First-principles data

| crystal | space group | case | method | result |
|---|---|---|---|---|
| 4H-SiC | P63mc | H on C's site, on the 2a site with 4 Si neighbours at a mean 1.89 Å | HSE06 | nearest-neighbour H–Si distance, charge state -1 1.61 Å; H off-site displacement, q = -1 0.87 Å |
| zinc-blende GeSi | - | hydrogen dopant on a germanium site (H_Ge) | r²SCAN | nearest-neighbour H–Si distance, charge state +1 1.50 Å; H off-site displacement, q = +1 1.01 Å; nearest-neighbour H–Si distance, charge state 0 1.49 Å; H off-site displacement, q = 0 1.03 Å; nearest-neighbour H–Si distance, charge state -1 1.53 Å; H off-site displacement, q = -1 1.13 Å |
| c-Si | - | substitutional hydrogen impurity (H_Si) | HSE06 | nearest-neighbour H–Si distance, charge state +1 1.50 Å; H off-site displacement, q = +1 0.95 Å; nearest-neighbour H–Si distance, charge state 0 1.50 Å; H off-site displacement, q = 0 0.98 Å; nearest-neighbour H–Si distance, charge state -1 1.57 Å; H off-site displacement, q = -1 1.06 Å |
| alpha-Si₃N₄ | - | hydrogen dopant on a nitrogen site (H_N), on the 2a site with 3 Si neighbours at a mean 1.73 Å | DD-RSH-CAM | nearest-neighbour H–Si distance, charge state -2 1.52 Å; H off-site displacement, q = -2 1.15 Å; nearest-neighbour H–Si distance, charge state -4 1.50 Å; H off-site displacement, q = -4 1.44 Å |
| Si2ON2 | Cmc21 | H on N's site | DD-RSH-CAM | nearest-neighbour H–Si distance, charge state +2 1.66 Å; H off-site displacement, q = +2 0.36 Å; nearest-neighbour H–Si distance, charge state 0 1.44 Å; H off-site displacement, q = 0 1.10 Å; nearest-neighbour H–Si distance, charge state -2 1.80 Å; H off-site displacement, q = -2 1.37 Å |